Formula	Symmetry	System	Method	Remark	Result
hydroxylated monoclinic HfO<sub>2</sub>(-111) surface with terminal and bridging OH densities of 2.3 and 2.3 nm⁻², respectively	-	reaction O-Sn(NMe2)3* + H2O → O-Sn(NMe2)2(OH)* + HNMe2 (co-reactant's ligand exchange; following O-H* + Sn(NMe2)4 → O-Sn(NMe2)3* + HNMe2; the grafted Sn is bonded to two O of the surface), 1.31 nm² surface cell	rev-vdW-DF2//r²SCAN+rVV10	r2SCAN+rVV10 missed its lab check on barriers; a higher saddle may lie on the way; the barrier may be largely the molecule's release from another site	activation barrier (from the adsorbed state) 1.10 eV; transition-state energy (relative to the separated reactants) -0.10 eV; reverse barrier (from the adsorbed products) 0.67 eV
CH3CH2I adsorbed on Mo(110) precovered with 1.7 PhEt per nm²	-	1.75 nm² cell, PhEt: ethylbenzene	optB88-vdW//rev-vdW-DF2	the same calculation in rev-vdW-DF2 missed its lab check on clean surfaces; the search may have missed a lower arrangement of the layer; the clean surface's cell may differ in width	change in adsorption energy from the clean surface (positive if weaker) 0.07 eV
hydrogen-free silicon oxycarbide glass with 9 atomic percent carbon (simulated as Si<sub>42</sub>C<sub>10</sub>O<sub>64</sub>)	-	reaction Si-O + CH3OH → Si-OCH3 + H-O of one molecule with one Si-O bond, scissile bond 1.68 Å, one site picked for low product energy, Si reaction center bound to 3 O and 1 C, departing O bound to 2 Si at 125° from the scissile bond	rev-vdW-DF2 on r²SCAN+rVV10 geometries	barely checked against measurements; the glass is a bond-switching model; probably about 0.2 eV too low, to judge by coupled cluster on molecules	transition-state energy (relative to the free gas and the empty glass) -0.26 eV; activation barrier (from the molecule's lowest state beside the bond) 0.31 eV
O vacancy with 2 F atoms added near the interface between HfO<sub>2</sub> and Ge(001)	-	0.4 Å inside the amorphous HfO<sub>2</sub> layer from interface 1, the top (001) Ge face	HSE06	one site in one model; a metastable level; includes a wider rearrangement of the stack; this method missed its lab check	transition level above valence band of Ge (-1/-2) 0.62 eV
bare, unpassivated amorphous Al<sub>2</sub>O<sub>3</sub>	-	surface Al atom (bonded to 3 O, and to O of the adsorbate; 0.6 Å below the adsorbate-free surface's top heavy atom) beside reacted EtOH (split into C2H5O (on Al) and H (on O)), adsorbed at a surface density of 0.90 × 10¹⁴ per cm²	r²SCAN+rVV10	one small patch, and a learned potential made the glass; other products may be lower	shortest bond length Al-O 1.68 Å; longest bond length Al-O 1.89 Å; bond length Al-O (to the adsorbate) 1.73 Å
amorphous In-Ga-Zn oxide (In:Ga:Zn = 3:2:1)	-	Ga atom (bonded to 4 O; 3.49 Å from the defect) at an O vacancy (charge +2; the missing O was bonded to 1 In and 2 Ga; nearest metals Ga at 1.9 Å, Ga at 2.1 Å, In at 2.1 Å, In at 3.3 Å and Ga at 3.5 Å)	r2SCAN	such values missed their lab check; a learned potential made the glass; includes a lasting rearrangement of the glass	quadrupole coupling C_Q of ⁷¹Ga -29.5 MHz; field-gradient asymmetry η 0.52
ordered Hf<sub>0.5</sub>Zr<sub>0.5</sub>O<sub>2</sub>	Pc	Al–W defect pair (Al<sub>Zr</sub>–W<sub>Hf</sub>), polar orthorhombic phase, Hf and Zr in alternate (001) planes, charge -2, spin 3/2, about C1 symmetry, nucleus: Hf with 7 O at 2.05 to 2.23 Å, 3.44 Å from the atom with the most spin	r²SCAN on HSE06 geometries	-	net spin on the atom (in its Voronoi cell) 0.009 electrons
δ-ZnCl2(100)	-	reaction Zn(Me2amd)2* → Zn vacancy + Zn(Me2amd)2(g) (Me2amd = N,N'-dimethylacetamidinate) at a top Zn atom (originally bonded to 4 Cl), 1.82 nm² cell	rev-vdW-DF2//r²SCAN+rVV10	not checked against measurements; a state may be metastable	desorption energy of the etch product 2.42 eV